With r2SCAN, we obtain for RhFeSc4 (C2/c) an electrons per atom (filled shells, Sc 3d) of 1.8, a band centre from the Fermi level (filled shells, Sc 3d) of -1.66 eV, an electrons per atom (filled shells, Fe 3d) of 6.9, a band centre from the Fermi level (filled shells, Fe 3d) of -2.12 eV, an electrons per atom (filled shells, Rh 4d) of 8.5 and a band centre from the Fermi level (filled shells, Rh 4d) of -2.80 eV.
Calculations on AgPt2Ca2 (C2/c) with r2SCAN yield an electrons per atom (filled shells, Pt 5d) of 9.4, a band centre from the Fermi level (filled shells, Pt 5d) of -2.81 eV, an electrons per atom (filled shells, Ag 4d) of 9.9 and a band centre from the Fermi level (filled shells, Ag 4d) of -4.89 eV.
With r2SCAN+rVV10, we obtain for TlBeGaBr4 (P21/m) an electrons per atom (filled shells, Tl 6s) of 2.0, a band centre from the valence band top (filled shells, Tl 6s) of -3.82 eV, an electrons per atom (filled shells, Tl 6p) of 0.7, an electrons per atom (filled shells, Ga 4s) of 1.9, a band centre from the valence band top (filled shells, Ga 4s) of -2.86 eV and an electrons per atom (filled shells, Ga 4p) of 0.8.
Calculations on RuReV4 (P4/mmm) with r2SCAN yield an electrons per atom (filled shells, V 3d) of 3.9, a band centre from the Fermi level (filled shells, V 3d) of -2.12 eV, an electrons per atom (filled shells, Re 5d) of 6.0, a band centre from the Fermi level (filled shells, Re 5d) of -3.04 eV, an electrons per atom (filled shells, Ru 4d) of 7.3 and a band centre from the Fermi level (filled shells, Ru 4d) of -3.44 eV.
With r2SCAN+U, we obtain for VLi6Cl8 (Fm-3m) an electrons per atom (filled shells, V 3d) of 3.7, a band centre from the valence band top (filled shells, V 3d) of -0.84 eV, an electrons per atom (filled shells, Cl 3p) of 5.7 and a band centre from the valence band top (filled shells, Cl 3p) of -3.69 eV.
With r2SCAN, we obtain for SrMgAg2Sn2 (P-3m1) an electrons per atom (filled shells, Ag 4d) of 9.8, a band centre from the Fermi level (filled shells, Ag 4d) of -5.29 eV, an electrons per atom (filled shells, Sn 5s) of 1.7, a band centre from the Fermi level (filled shells, Sn 5s) of -7.41 eV, an electrons per atom (filled shells, Sn 5p) of 3.7 and a band centre from the Fermi level (filled shells, Sn 5p) of -2.22 eV.
With r2SCAN, we obtain for Ga8Zn3Sr3 (C2/m) an electrons per atom (filled shells, Zn 3d) of 10, a band centre from the Fermi level (filled shells, Zn 3d) of -7.48 eV, an electrons per atom (filled shells, Ga 4s) of 1.3, a band centre from the Fermi level (filled shells, Ga 4s) of -6.06 eV, an electrons per atom (filled shells, Ga 4p) of 2.5 and a band centre from the Fermi level (filled shells, Ga 4p) of -2.86 eV.
Calculations on 3R-Ni19Pr5 with r2SCAN yield an electrons per atom (filled shells, Pr 5d) of 2.6, a band centre from the Fermi level (filled shells, Pr 5d) of -2.76 eV, an electrons per atom (filled shells, Ni 3d) of 8.8 and a band centre from the Fermi level (filled shells, Ni 3d) of -1.89 eV.
Calculations on AgTlRbI3 (P21/m) with r2SCAN+rVV10 yield an electrons per atom (filled shells, Rb 4p) of 6.0, a band centre from the valence band top (filled shells, Rb 4p) of -9.91 eV, an electrons per atom (filled shells, Tl 6s) of 2.0, a band centre from the valence band top (filled shells, Tl 6s) of -3.78 eV, an electrons per atom (filled shells, Tl 6p) of 0.9 and an electrons per atom (filled shells, Ag 4d) of 9.9.
With r2SCAN, we obtain for ordered Rb0.5Na0.5O2 (P-1) an electrons per atom (filled shells, Rb 4p) of 6.0, a band centre from the valence band top (filled shells, Rb 4p) of -10.63 eV, an electrons per atom (filled shells, O 2p) of 4.3 and a band centre from the valence band top (filled shells, O 2p) of -4.46 eV.
Calculations on AgMg4 (I4/m) with r2SCAN yield an electrons per atom (filled shells, Ag 4d) of 9.9 and a band centre from the Fermi level (filled shells, Ag 4d) of -5.64 eV.
With r2SCAN+rVV10, we obtain for C8H10N4O4S (P-1) an electrons per atom (filled shells, N 2p) of 3.3, a band centre from the valence band top (filled shells, N 2p) of -6.50 eV, an electrons per atom (filled shells, S 3p) of 4.4 and a band centre from the valence band top (filled shells, S 3p) of -1.18 eV.